With PBEsol, we obtain for Sc5AlN6 in P3m1 (on the lattice of In5AlN6) a ⟨dNN⟩ of 2.082 Å and an average Sc-site bond length (4 nearest neighbors) of 2.136 Å.
With LDA, we obtain for CuNi₂Co in Cmmm, No. 65 a N(E) within ~0.2 eV of EF of 1.276 states/eV per atom, a Fermi velocity averaged over the Fermi surface of 2.229 10⁵ m/s, a spin polarisation near the Fermi level of -67.82 % and a maximum atom-resolved spin moment of 1.464 Bohr magnetons.
Calculations on Al₂ScInN₄ in P3m1, No. 156 with PBE yield a mass density of 4.333 g cm⁻³, a ⟨dNN⟩ of 1.973 Å, an a of 3.333 Å, a c-axis length of 10.75 Å and an average Sc-site bond length (4 nearest neighbors) of 2.073 Å.
Calculations on NiMoSi₂ in P2₁, No. 4 with PET-OMat-S (machine-learned potential) yield a formation energy of -0.4 eV per atom.
With r2SCAN, we obtain for Cr₄Cu₃SrO₁₂ in Im3̄, No. 204 a maximum atom-resolved spin moment of 2.600 Bohr magnetons.
With PBEsol, we obtain for Y₂Se₂HI in Pmm2, No. 25 (under biaxial strain of +1.5% in the (010) plane) an atomic volume of 24 Å³ per atom.
With PBE, we obtain for GaIn₃Sb₄ in Pm, No. 6 a mass density of 5.371 g cm⁻³, a ⟨dNN⟩ of 2.786 Å, an a of 7.581 Å, a cell parameter along the b axis of 4.605 Å, a c-axis length of 7.980 Å and a conventional unit-cell parameter β of 90.00 deg.
With PBE+D3(BJ), we obtain for alpha-Zn3P2 in P42/nmc (-1.6% biaxial strain in the (001) plane) a calculated min. direct gap of 0.299 eV. As measured, unstrained Zn3P2 (tetragonal, P42/nmc) has a band gap of 1.5 eV (direct).
Calculations on SnGeSi6 in R3m (at 2 GPa) with LDA (remark: without LO-TO splitting) yield a highest Γ-point phonon frequency of 499 cm-1.
With PET-OMat-S+D3(BJ) (machine-learned potential), we obtain for Bi₂NbTa in C2, No. 5 an atomic volume of 22 Å³ per atom.
Calculations on spinel manganese gallium oxide (uniaxially strained by +3% along [110]) with MACE-MPA-0+D3(BJ) (machine-learned potential) yield a strain energy Es of 4.723 meV atom⁻¹ and a stress along the uniaxial loading direction (positive for tension) of 4.541 GPa.
With SevenNet-0 (machine-learned potential), we obtain for Co₃NiSiSn in P3m1, No. 156 a formation energy of -0.2 eV per atom.